DFT results

| Formula | Symmetry | System | Theory | Remark | Result | experimental value |
|---|---|---|---|---|---|---|
| AgGe₂LiSr | I4̄m2 | - | PET-OMat-S (machine-learned potential) | without LO-TO splitting | highest-frequency Γ mode without LO–TO splitting 317 1/cm | - |
| Ge3As4 | P-43m | - | TPSS | doubtful: the gap is so narrow that the bands may be crossed or inverted | calculated electronic band gap 0.13 eV | - |
| HfS₄Se₆Sn₄ | P3m1 | in the unit cell of Sn₄GeS₄Se₆ | r²SCAN+D3(BJ) | - | mean nearest-neighbour distance 2.624 Å; avg. NN distance at the Hf site (6 neighbors) 2.609 Å | - |
| IrPt₁₀Rh | I4/mmm | -1.5% (001) biaxial strain | PET-OMAD-S (machine-learned potential) | without LO-TO splitting | highest-frequency Γ mode without LO–TO splitting 212 1/cm | - |
| GaAl3As4 | Cm | - | DD-RSH-CAM | - | calculated min. direct gap 1.914 eV | Ga0.25Al0.75As (alloy, F-43m): smallest direct gap = 2.42 eV (300 K, Schottky barrier photoresponse) |
| Ag₂Nb₃ | I4/mmm | - | PBEsol | - | calculated electronic band gap 0.00 eV | - |
| MgLaYAl | F-43m | - | MS1 | - | atomic volume 26.8 Å^3/atom | - |
| ordered Mg₀.₅Cd₀.₅O | R3m | - | SevenNet-0 (machine-learned potential) | without LO-TO splitting | highest-frequency Γ mode without LO–TO splitting 512 1/cm | - |
| LuAl | Pm-3m | - | GAM | - | C44 99.91 GPa; VRH Poisson's ratio 0.237 | - |
| Br₄CrRb₂ | I4/mmm | - | PET-OMat-S (machine-learned potential) | without LO-TO splitting | highest-frequency Γ mode without LO–TO splitting 199 1/cm | - |
| fcc Pt | - | uniaxial [111] strain of +1% | GFN1-xTB (tight binding) | - | strain energy -0.645 meV atom⁻¹; uniaxial normal stress (compression negative) -0.842 GPa | - |
| BeLiP | P6₃/mmc | - | PBEsol | - | density of electronic states g(E) within roughly 0.2 eV on either side of the Fermi level 0.054 states/eV per atom | - |
| Ag2GeTe2S | Cmc21 | - | r2SCAN | - | atomic volume 28.0 Å^3/atom | - |
| Cd₂Te₃Zn | Cmc2₁ | - | LDA | - | me* 0.05 m_e | - |
| TlAu2Sb | R-3m | - | HSE06 | - | calculated electronic band gap 0.00 eV | - |
| CuNbRu | I4mm | - | PBEsol | - | bulk modulus K 222 GPa | - |